Simulation summary

compound; symmetry; method; density [g/cm³]; signed distance to the hull of all other phases (positive above) [meV atom⁻¹]; E_coh [eV per atom]
Sr5Cu2O8; I4/mmm; DFT (r2SCAN); 5.43; 36; 4.90